DFT results

Crystal  System  Theory  Remark  Result
N on O's site near the interface of amorphous HfO2 on amorphous In3GaZn2O8  6.4 Å into the amorphous In3GaZn2O8 from interface 1, at a site bonded to 1 Ga + 2 In + 1 Zn  HSE06 hybrid DFT  one site in one model; a metastable level; includes a wider rearrangement of the stack; this method missed its lab check  thermodynamic charge-state transition energy (+3/+2) measured from the valence band top of amorphous In₃GaZn₂O₈ 1.15 eV; energy from the +3/+2 transition level up to the amorphous In₃GaZn₂O₈ CBM 1.12 eV; thermodynamic charge-state transition energy (+3/+2) measured from the valence band top of amorphous HfO₂ 1.30 eV; energy from the +3/+2 transition level up to the amorphous HfO₂ CBM 4.25 eV
O_i point defect near the interface of a-Al₂O₃ on a-In₃GaZn₂O₈  5.0 Å into the amorphous Al2O3 from interface 2, bonded to 2 Al + 1 O at charge 0, bonded to 3 Al at charge -2  r2SCAN meta-GGA  one site in one model; a metastable level in HSE06; its depth differs with its charge; the same calculation in HSE06 missed its lab check  thermodynamic charge-state transition energy (0/-1) measured from the valence band top of amorphous In₃GaZn₂O₈ 1.00 eV; thermodynamic charge-state transition energy (-1/-2) measured from the valence band top of amorphous In₃GaZn₂O₈ 0.57 eV